DFT-r2SCAN predicts that AlSc9 (P-6m2, #187) (remark: the magnetic order is undecided) has a total magnetic moment per atom of 0.6 μB/atom.

DFT-r2SCAN gives Ga7Zn2As9 (Imm2, #44) a total magnetic moment per atom of 0.0 μB/atom.

DFT-r2SCAN predicts that Hf15ScLi32N31 (Cm, #8) has a total magnetic moment per atom of 0.0 μB/atom.

DFT-r2SCAN predicts that cadmium germanium arsenide (CdGeAs2) (Pna2_1, #33) has a total magnetic moment per atom of 0.0 μB/atom.

r²SCAN+U gives Ni6O7 (P-3m1, #164) a total magnetic moment per atom of 0.0 μB/atom.

r²SCAN+rVV10 gives CdMgSr2As2Te (R3m, #160) a total magnetic moment per atom of 0.0 μB/atom.

DFT-r2SCAN predicts that Co4Ni5Ge (Cmmm) (remark: the magnetic order is undecided) has a total magnetic moment per atom of 1.0 μB/atom.

r²SCAN+rVV10 gives AlSeI (Pnma, #62) a total magnetic moment per atom of 0.0 μB/atom.

DFT-r2SCAN predicts that Al4Ir2Mn (R-3m, #166) has a total magnetic moment per atom of 0.5 μB/atom.

DFT-r2SCAN predicts that Al4Ti5Si (P4/m, #83) has a total magnetic moment per atom of 0.0 μB/atom.

r²SCAN+rVV10 predicts that GdPb14CsS16 (P4/mmm, #123) (remark: the magnetic order is undecided) has a total magnetic moment per atom of 0.2 μB/atom.

DFT-r2SCAN gives Os3CoY2Si4 (P-4m2, #115) a total magnetic moment per atom of 0.0 μB/atom.